With r²SCAN, we obtain for grain-boundary Cl in fcc Cu (Σ19 symmetric tilt, (331) plane, [11̄0] axis) (most stable site, solute coverage of 1 atom per 1.11 nm²) a distance from the Cl solute to the nearest Cu atom of 2.27 Å, a Bader charge on the Cl solute atom of -0.58 e and a Cl solute Voronoi volume of 14.4 Å³.